First-principles data

* cubic BaTiO3 (Pm-3m): WC theoretical band gap 1.77 eV [experiment: band gap 3.41 eV (thermal gap from high-temperature equilibrium conductivity (above 600 C), conductivity minimum vs PO2)]
* PbAl2ZrO6 (R32, rhombohedral): GGA-PBE density 6.892 g/cm³, mean distance to the nearest neighbour 1.992 Å, lattice constant a 5.349 Å, lattice constant c 13.08 Å, mean distance from the Pb site to its 3 nearest neighbours 2.410 Å
* SnAu (P63/mmc, hexagonal): r2SCAN+SOC (remark: doubtful) mean Fermi velocity 8.303 10⁵ m/s
* NiMnP (P-62m, hexagonal): MACE-MPA-0 (machine-learned potential) volume 11.3 Å³/atom
* Ga3Al (I4/mmm, tetragonal), external pressure of 8 GPa: GGA-PBE lattice constant a 4.061 Å, lattice constant c 7.949 Å, density 5.984 g/cm³, mean distance to the nearest neighbour 2.841 Å
* HfSn3S7Se (Pm), +2% uniaxial strain along [100]: optB88-vdW energy relative to the unstrained cell 2.545 meV/atom, uniaxial stress, positive in tension 1.702 GPa
* TaRu3 (Pm-3m), on the lattice of TaCo3: GGA-PBE lowest optical phonon at the zone centre (negative if imaginary) 197.6 cm⁻¹
* Fe3C (Pnma): GGA-PBEsol longest distance from Fe to its first shell of neighbours 1.974 Å